Calculated properties

Crystal; Space group; Case; Theory; Result
trigonal Ag2CoInPd; P3m1, trigonal; -; DFT (r2SCAN); wavenumber of the lowest-lying optical phonon at the Brillouin zone centre (negative if imaginary) 92.73 cm^-1
tetragonal Br2Cl4Cs2Se; I4/mmm, tetragonal; ε_biax = +3% in the (001) plane; DFT (PBEsol); "wavenumber of the lowest-lying optical phonon at the Brillouin zone centre (negative if imaginary) 36.48 cm^-1; average electronic part of the relative permittivity 3.738; n_avg (long-wavelength limit, mean over directions) 1.933; n_e − n_o 0.107"
Fe2GaV; Fm-3m; -1.5% biaxial strain in the (001) plane; PET-MAD-S 1.6 (machine-learned potential); wavenumber of the lowest-lying optical phonon at the Brillouin zone centre (negative if imaginary) 233.7 cm^-1
orthorhombic AlB2GaP4; Amm2, orthorhombic; ε_biax = -1% in the (001) plane; DFT (PBEsol); wavenumber of the lowest-lying optical phonon at the Brillouin zone centre (negative if imaginary) 97.41 cm^-1